DFT results

| Formula | Symmetry | Case | Theory | Remark | Result | measured |
|---|---|---|---|---|---|---|
| Ti$_{2}$Mn$_{2}$Ir$_{2}$GaSi | P$\bar{4}$m2 | Al substitutional on Si, 1 in every 4 substituted | DFT-r2SCAN | doubtful: it includes the strain energy of another functional's geometry | substitution energy E$_{sub}$ -0.15 eV | - |
| SnAsSe$_{3}$ | R3m | - | rev-vdW-DF2 | - | atomic volume 24.5 Å^3/atom | - |
| TaCo2Ga | Fm-3m | (110) surface, 6.2 Å film | WC | - | magnetic moment 0.00 μB per atom | - |
| Rb$_{2}$MnHgCl$_{6}$ | I4/mmm | Br substitutional on Cl, 1 in every 18 substituted | PBEsol+DMFT | not the ground state | long-time d-shell moment in the paramagnet (maximum over sites) 4.793 μ_B; largest instantaneous d-electron local moment 4.815 μ_B | - |
| černýite (CCdTS) | - | Ca substitutional on Cu, doped with 12.5% calcium | DFT-HSE06 | doubtful | computed largest gap near E$_{F}$ 0.950 eV | undoped Cu2CdSnS4 (I-42m): optical gap = 1.37 eV |
| ordered Mg$_{0.5}$Zn$_{0.5}$Pd | P4/mmm | neutral missing Mg atom, 32-atom host supercell | DFT-r2SCAN | - | D(E) averaged from about 0.4 eV below to about 0.4 eV above E$_{F}$ 0.249 states/eV per atom | - |
| YHSe2 | - | neutral Se vacancy (3-fold site) in a sheet, 32-atom cell | HSEsol | doubtful | ionization energy 6.72 eV | - |
| KNp$_{2}$Se$_{6}$ | Immm | Ba substitutional on K, 1 in every 4 substituted | DFT-PBEsol | - | lattice parameter a 4.006 Å; b lattice parameter 5.433 Å; unit cell dimension c 21.16 Å; average distance from the dopant site to its 8 nearest neighbors 3.290 Å; ΔV/V (per-atom volumes) -0.715 % | - |
| Ag$_{2}$AsOF$_{5}$ | Imm2 | Se substitutional on O, 1 in every 4 substituted | HISS | - | computed largest gap near E$_{F}$ 3.065 eV; computed HOMO-LUMO gap 3.065 eV | - |
| Cs$_{3}$K$_{2}$AgSb$_{2}$ | R$\bar{3}$m | - | SevenNet-l3i5 (machine-learned potential) | - | shear modulus (VRH average) 5.42 GPa; modulus of elasticity (Hill average) 13.67 GPa; c$_{11}$ 21.90 GPa; c$_{12}$ 7.42 GPa; c$_{13}$ 3.53 GPa; c$_{33}$ 15.61 GPa | - |
| Y$_{3}$Ir$_{2}$Ga$_{9}$ | C2/m | neutral missing Ir atom, 28 atoms per supercell, pure elements as reference | r2SCAN+D3(BJ) | doubtful: it includes the strain energy of another functional's geometry | formation enthalpy 1.34 eV | - |
| BaAg$_{2}$SiSe$_{2}$Te$_{2}$ | C2 | (100) surface, 11.0 Å slab | HISS | doubtful: the cells may differ in a second way, such as a distortion that only some of them made, so their differences needn't come from the stated change | ionization energy 5.86 eV | - |